## zircon-type HfSiO4(101)/cubic CoSi2(110) junction
r2SCAN+rVV10 results
remark: this method missed its lab check
static permittivity of the film's bulk crystal along the normal: 11.4
electronic permittivity of the film's bulk crystal along the normal: 3.77